DFT results

At the HSE06 hybrid DFT level, the Y(Hf) defect (6-fold site) in Hf3Ni4Si4 (Immm) (1-in-9 replacement) shows a density of states N(E) averaged over approximately EF ± 0.4 eV of 0.278 states/eV per atom. At the DFT-LDA level, the (100) surface of MgZn2SSe2 (I-4m2) (4.0 Å film) (remark: doubtful: it includes the strain energy of another functional's geometry) shows a specific surface energy of 0.5 J m⁻². At the DFT (PBEsol) level, the (10-10) surface of AgIn (P6/mmm) (18.1 Å film) shows a specific surface energy of 0.6 J m⁻². According to r2SCAN+SOC, a (101)-oriented surface of PdAgSn4 (P4/mmm) (thickness t = 15.1 Å) has a density of states N(E) averaged over approximately EF ± 0.2 eV of 0.467 states/eV per atom.